Calculated properties

Hf2Ru3Sb2 in R3m, (01-15) surface, ending in Sb over Ru, from the bulk band edges by HSE => ionisation energy 4.19 eV
CaAl2O4 in P2_1/c, (001)-oriented surface, outermost layer O, subsurface 2 O, from the bulk band edges by HSE => ionisation energy 7.91 eV
Ba3GeO5 in I4/mcm, (100)-oriented surface, outermost layer Ba, subsurface 2 O, from the bulk band edges by r²SCAN => ionisation energy 2.02 eV
RbTmS2 in R-3m, (0001)-oriented surface, outermost layer a half layer of Rb, subsurface S, from the bulk band edges by r2SCAN+rVV10 (remark: The ionisation energy lies outside the usual range, so it may be wrong; 4f levels left out) => ionisation energy 1.69 eV
Ba3Gd4O9 in R32, (10-11) surface, ending in O over BaO, from the bulk band edges by HSE => ionisation energy 5.21 eV
Ca2BiVO6 in Cmc2_1, (130)-oriented surface, outermost layer CaO, subsurface O, from the bulk band edges by r²SCAN => ionisation energy 5.44 eV
rocksalt CaS in Fm-3m, (210)-oriented surface, outermost layer CaS, subsurface CaS, from the bulk band edges by r²SCAN => ionisation energy 5.11 eV
BaAl2Se4 in P4/nbm, (100)-oriented surface, outermost layer 2 Se, subsurface BaAl2, from the bulk band edges by r2SCAN+rVV10 => ionisation energy 6.37 eV